Ti₃Pt₂PdZn₂Al (No. 38), (010) surface plane, 12.8 Å film by r2SCAN+SOC => electron work function 4.5 eV
Ti5AlSn2 (I4/mcm), (101) surface, 11.5 Å film by r2SCAN+D3(BJ)-ATM => electron work function 3.9 eV